Calculated properties

the reaction cyclo[C(CC)CCHCHCHCH]* + O* → cyclo[C(CC)CCCHCHCH]* + OH* on Ru(10-15) by optB88-vdW//rev-vdW-DF2 (remark: the same calculation in rev-vdW-DF2 missed its lab check) → activation barrier from the separately adsorbed reactants 1.88 eV